Task: estimate the B3LYP-D4/C-PCM with 12 explicit outer waters result for aqueous [Cr(C2O4)2(H2O)2]⁻ (octahedral, quartet, ligand bound by 4 carboxyl O; ligand, in any protonation state: oxalate).
Answer: mean coordination bond length ⟨Cr–O(carboxyl)⟩ 1.980 Å, mean Cr–O(water) bond distance 2.003 Å, total number of HBs donated to the outer solvating waters 4 and no. of H-bonds accepted from outer H₂O 5